DFT results

crystal, space group, case, functional, remark, result, experiment
Al7P3Sb4, #160, -, PW91, -, hole effective mass (harmonic mean over directions) 0.258 m_0, -
CsTlCl3, #225, ε_biax = -1% in the (001) plane, PBE, -, hole effective mass (harmonic mean over directions) 0.563 m_0, -
Pb3SnTi2O9, #123, -, r2SCAN, doubtful, hole effective mass (harmonic mean over directions) 0.505 m_0, -
Cd2Zn6S6TeSe, Pm, -, PBEsol, -, hole effective mass (harmonic mean over directions) 0.296 m_0, -
wurtzite SiC, -, +0.75% shear deformation between [1-100] and [0001], PBEsol, -, hole effective mass (harmonic mean over directions) 0.721 m_0; strain energy Es 0.272 meV atom⁻¹; σ_shear 1.125 GPa, "unstrained SiC (6H, P63mc): hole mass 1 m_e"
GeSi3O8, #10, -, PBEsol, -, hole effective mass (harmonic mean over directions) 1.240 m_0, -
Ca2TiSiO6, P4/mmm, +1% uniaxial strain along [110], PBEsol, doubtful, hole effective mass (harmonic mean over directions) 1.064 m_0, -
Cs2InSbBrCl5, #107, -, PW91, -, hole effective mass (harmonic mean over directions) 0.133 m_0, -
ilmenite-type ZnGeO3, -, -, GLLB-SC, -, hole effective mass (harmonic mean over directions) 2.305 m_0, -
PbTeO3, #11, -, PBEsol, -, hole effective mass (harmonic mean over directions) 1.179 m_0, -
GeBi2Sb2Te7, P3m1, "+1.5% biaxial strain in the (0001) plane, other dimensions held", rev-vdW-DF2, doubtful: the gap is so narrow that the bands may be inverted, hole effective mass (harmonic mean over directions) 0.084 m_0, -
Ba3Zr2SnO9, #123, -, PBE, doubtful, hole effective mass (harmonic mean over directions) 1.226 m_0, -
CuAlTi2O6, #146, ε_biax = -2.25% in the (0001) plane, AM05+U, doubtful, hole effective mass (harmonic mean over directions) 4.617 m_0, -
BaPbTi2O6, #25, -, MS2, doubtful, hole effective mass (harmonic mean over directions) 0.885 m_0, -
BaHfO2S, #123, -, AM05, doubtful, hole effective mass (harmonic mean over directions) 1.579 m_0, -
Mg3ZnO4, Imm2, +2% uniaxial strain along [100], rSCAN, -, hole effective mass (harmonic mean over directions) 1.974 m_0, -
ScBN2, #33, -, PBEsol, -, hole effective mass (harmonic mean over directions) 1.622 m_0, -
NaBiSeTe, P3m1, -, mBJ, -, hole effective mass (harmonic mean over directions) 0.175 m_0, -
Ag2TaNbO6, #148, -, PBEsol, -, hole effective mass (harmonic mean over directions) 1.722 m_0, -
Zr3Cl4F2, -, "sheet, in-plane uniaxial ε = +1.5%, ⊥ shortest lattice translation, other dimensions kept constant", PW91, -, hole effective mass (harmonic mean over directions) 0.527 m_0, -
Mg2Cd2ZnHgTe6, #5, ε_biax = -0.5% in the (100) plane, LDA, -, hole effective mass (harmonic mean over directions) 0.201 m_0; strain energy Es 0.230 meV atom⁻¹; mean in-plane stress (negative in compression) -0.221 GPa, -
t-ZrO2, -, -, AM05, doubtful, hole effective mass (harmonic mean over directions) 1.514 m_0, -
Pb2HfSnO6, #25, -, r2SCAN, -, hole effective mass (harmonic mean over directions) 0.937 m_0, -
Mg2ZnO3, P-3m1, "+1.6% uniaxial strain along [0001], other dimensions held", r2SCAN+D4, -, hole effective mass (harmonic mean over directions) 1.101 m_0; strain energy Es 2.634 meV atom⁻¹; uniaxial stress (tension positive) 5.598 GPa, -